PBEsol predicts that the (10-10) surface plane of In<sub>3</sub>Pt<sub>2</sub>RhMg<sub>3</sub> (P-62m) (film thickness 20.0 Å) has a work function of 4.17 eV. PBEsol predicts that Ag incorporated on the In sublattice (Ag<sub>In</sub>) in B1 InN (substitution level 1/16) has a density of states within about 0.4 eV of the Fermi level of 0.228 states/eV per atom.